clean Ru(0001), tetrakis(tert-butoxo)hafnium adsorbed on a full inhibitor layer of butanal (bound by butanal → C4H7O* + ½ H2; 3.8 per nm²), less one molecule per cell,, lateral cell area: 1.57 nm² / r2SCAN+rVV10 (remark: not checked against measurements; the inhibitors move aside, over an unknown barrier) / molecular ΔE_ads (negative for binding): -1.27 eV
O-site N dopant in amorphous InGaZnO (In/Ga/Zn = 2/1/1), O site with Ga–O = 1.87 Å and In–O = 2.05, 2.14 Å before defect formation / HSE06 (relaxed in HSE06) (remark: a learned potential made the glass; not checked against measurements, and a related check on crystals missed; one site in one model) / reaction energy E_r for occupying the vacant O site from ½N2 (charge state going from 0 to -1, electron chemical potential at the CBM, negative if downhill): 0.67 eV / reaction energy E_r for occupying the vacant O site from ½N2 (charge state going from +2 to -1, electron chemical potential at the CBM, negative if downhill): -0.41 eV
Mg and Hf co-doped wurtzite GaN (16.7% and 16.7% of cation sites, respectively), (0001) layer biaxially strained by -2%, one quasi-random Ga32Mg8Hf8N48 structure, one polar domain / r2SCAN+rVV10 / e33 (clamped-ion): -0.88 C/m2 / internal-strain part of the piezoelectric stress constant e33: 1.95 C/m2 / clamped-ion elastic stiffness constant c33: 419 GPa
baddeleyite-type hafnium oxide, Ru at an interstitial site (Ru_i), overall spin moment 1 μB when the defect charge is +1, 0 μB when it is 0 / HISS (remark: such values missed their lab check) / emission linewidth at 0 K for electron capture by the +1 charge state: 0.50 eV
fluorinated bixbyite In2O3(111) with 3.4 F/nm², reaction In(CH3)2* + F* + Al(CH3)3(g) → In(CH3)3* + AlF(CH3)2(g) at a top In atom (originally bonded to 3 O and 3 F), lateral cell area of 1.78 nm² / RPBE//r2SCAN+rVV10 (remark: not checked against measurements; a state may be metastable) / reaction energy of the ligand's uptake: 0.08 eV
the gas-phase dissociative ionization e⁻ + Zr(MeCp)(OMe) → Zr(OMe)⁺ + MeCp + 2 e⁻ / PBE0-D3(BJ)//ωB97X-D3(BJ) (remark: not checked against measurements) / 0 K thermochemical threshold energy: 10.36 eV
defect complex of an oxygen vacancy and an added fluorine atom near the a-HfO2/a-In3GaZn2O8 heterointerface, 0.5 Å into the a-In3GaZn2O8 from interface 1 / r2SCAN meta-GGA (remark: one site in one model; a lower structure may be missing; not checked against measurements) / binding energy (positive if bound) relative to interstitial F 5.4 Å into the amorphous In3GaZn2O8, Fermi level at the VBM of amorphous In3GaZn2O8: 2.32 eV / E_b (positive if bound) vs. interstitial F 5.4 Å into amorphous In3GaZn2O8, E_F at mid-gap of amorphous In3GaZn2O8: 3.13 eV
an isolated pair of neutral Zr and Cd atoms, lowest electronic state found, spin-unrestricted / scalar-relativistic r2SCAN / N_α − N_β at R = 1.3 Å: 4 / N_α − N_β at R = 1.4 Å: 4 / N_α − N_β at R = 1.5 Å: 4 / N_α − N_β at R = 1.6 Å: 4 / N_α − N_β at R = 1.8 Å: 4 / N_α − N_β at R = 2 Å: 4
α-quartz silica (space group P3_221, trigonal), F atom occupying an O lattice site (F_O), charge -1, atom: O with 2 Si at 1.59 to 1.74 Å, 2.4 Å from the defect / PBEsol ΔSCF on r2SCAN geometries (remark: such values missed their lab check) / O 1s BE shift vs. pristine crystal: -2.15 eV
clean (100)-oriented TiN surface, reaction Mo(NtBu)2(NMe2)2 → Mo(NtBu)2(NMe2)* + NMe2* (Mo(NtBu)2(NMe2)2 = bis(tert-butylimido)bis(dimethylamido)molybdenum) at a full inhibitor layer of 3-hexyne (bound by hexyne → C6H9* + ½ H2; 2.8 per nm²), less one molecule per cell,, at a gas pressure of 10 Pa, in a 1.78 nm² simulation cell / transition-state theory on r2SCAN+rVV10 (remark: not checked against measurements; a product has no bond to the surface, and might desorb; from a constrained structure, not a true saddle; the product can fall back, so it assumes a further step that takes 1 s; with estimated vibrations) / lg(r_net / s⁻¹) per site, competing pathways excluded, T = 150 °C: -14.4 / lg(r_net / s⁻¹) per site, competing pathways excluded, T = 250 °C: -15.3 / lg(r_net / s⁻¹) per site, competing pathways excluded, T = 350 °C: -15.9
one H2 molecule on free-standing pristine monolayer InSe, TS geometry for crossing the membrane / r2SCAN+rVV10 / largest sheet-atom displacement: 0.19 Å / ΔE_def of the membrane: 0.27 eV / net magnetic moment: 0.00 Bohr magnetons
amorphous gallium zinc oxide with an atomic Ga:Zn ratio of 1:1, O atom (neighbours Ga at 1.82 Å (which has 3 O), Ga at 1.83 Å (4 O), Zn at 1.96 Å (4 O); 3.1 Å from the defect) at an O vacancy (charge +1; the missing O was bonded to 2 Ga and 1 Zn; nearest metals Ga at 1.9 Å, Ga at 1.9 Å, Ga at 3.5 Å, Ga at 3.6 Å and Zn at 3.6 Å) / HSE06 on r2SCAN geometries (remark: a learned potential made the glass; the structure isn't a minimum in HSE06; this form is never the stable one in HSE06) / s-projected atomic spin population (PAW sphere): 0.004 electrons / l = 1 projected spin population in the atom's PAW augmentation sphere: 0.050 electrons
amorphous In-Ga-Zn oxide (In:Ga:Zn = 2:3:1), O atom (neighbours Ga at 1.89 Å (which has 5 O), Ga at 1.89 Å (5 O), In at 2.21 Å (6 O); 2.42 Å from the defect) at interstitial H (charge -1; as H on metal; nearest metals Zn at 1.6 Å, Ga at 1.9 Å, Zn at 2.3 Å, Ga at 2.8 Å and Ga at 3.0 Å) / HSE06 ΔSCF on r2SCAN geometries (remark: not checked against measurements; a learned potential made the glass; usually not the lowest form at this charge; without the cell's charged background, about 0.2 eV higher per unit of positive charge) / O 1s core-level shift (CLS) from the mean O binding energy in the pristine film: -0.65 eV
clean Mo(110), C atom (in CH3; bonded to 3 H, and to 3 Mo of the surface; one of 2 alike) of reacted GaMe3 (split into CH3Ga (on Mo) and 2 × CH3 (on Mo)), surface concentration Γ = 0.89 nm⁻² / PBEsol ΔSCF on r2SCAN+rVV10 geometries (remark: not checked against measurements; other products may be lower) / ΔE_B(C 1s) relative to gas-phase TMGa (C bound to 3 H and Ga), with Φ of the adsorbate-free surface added to the adsorbate's E_B: -0.69 eV
amorphous mixed oxide of indium, gallium and zinc in the atomic proportions 3:2:1, O atom (bonded to 2 In and 2 Ga; 3.37 Å from the defect) at interstitial H (charge +1; as a hydroxyl; nearest metals Ga at 2.4 Å, In at 2.6 Å, In at 2.9 Å, In at 2.9 Å and In at 3.1 Å) / HSE06 on r2SCAN geometries (remark: such values missed their lab check; a learned potential made the glass; includes a lasting rearrangement of the glass) / C_Q(¹⁷O): -2.87 MHz
F on O's site in amorphous In-Ga oxide (In:Ga = 2:1), at an O site originally bonded to Ga at 1.90 Å, In at 2.03 Å, In at 2.18 Å, Fermi level at the conduction band minimum, against ½F2 and ½O2 / r2SCAN meta-GGA (remark: a learned potential made the glass; not checked against measurements; one site in one model; in a larger cell the conduction band may take its electrons; includes a lasting rearrangement of the glass) / defect formation energy, q = -1: 0.54 eV